First-principles data

With DFT (r2SCAN), we obtain for a Zn atom (neighbours O at 1.90, 2.04 and 2.12 Å; H at 1.66 Å; nearest metal Ga at 2.79 Å; 1.66 Å from the defect) at an O vacancy holding one H (charge +1; as H on metal; the missing O was bonded to 1 In and 3 Zn; nearest metals Zn at 1.9 Å, Zn at 1.9 Å, Zn at 2.3 Å, In at 2.4 Å and Ga at 3.6 Å) in non-crystalline InGaZnO4 formed by cooling at 270 kelvin per picosecond (remark: not checked against measurements; a learned potential made the glass; without the cell's charged background, about 0.2 eV higher per unit of positive charge; with the core hole its sign may differ) a ΔE_B(Zn 1s, initial state) with respect to the pristine-film Zn average of 1.22 eV and an initial-state Zn 1s core-level binding energy shift relative to the same atom in the defect-free structure of 0.96 eV.